First-principles data

When Ag2Mn2NiO6 in R3 (under an applied pressure of 4 GPa) is calculated with PBEsol+DMFT, the max. long-lived d moment (PM state) is 2.932 μ_B and the largest instantaneous d-shell magnetic moment is 3.115 μ_B.
When CuGa2PS2 in I-4m2 (+4.5% uniaxial strain parallel to [001]) is calculated with PBEsol, the electron band mass is 0.11 m_e.
When La3MgN in Pmmm is calculated with SevenNet-0 (machine-learned potential), the E_form is -0.62 eV atom⁻¹.
When MnNi12Ag3 in P4/mmm is calculated with PBEsol, the incompressibility is 193 GPa.
We ran r2SCAN on ordered Sn0.2Ge0.8Se in C2/m (-0.5% uniaxial strain parallel to [100]) and found that its longest Se–neighbour distance in the first coordination sphere is 2.940 Å and its mean transverse strain ε_trans is 0.119 %.
When Fe3Se4 in Fd-3m is calculated with SevenNet-0 (machine-learned potential) (remark: not the ground state), the longitudinal sound speed in the polycrystalline material is 3.548 km s⁻¹, the polycrystalline transverse sound velocity is 2.025 km s⁻¹ and the ΘD (elastic) is 254.1 K.
We ran r2SCAN on Cd2Ta3 in I4/mmm and found that its volumetric mass density is 13.29 g/cm^3, its average nearest-neighbor distance is 2.853 Å, its lattice parameter a is 3.391 Å, its unit-cell edge length c is 16.69 Å and its average distance from the Cd site to its 14 nearest neighbors is 3.178 Å.
We ran r2SCAN on Ag2MgY in P4/mmm and found that its lattice parameter a is 3.476 Å, its unit-cell edge length c is 6.984 Å, its volumetric mass density is 6.474 g/cm^3 and its average nearest-neighbor distance is 2.968 Å.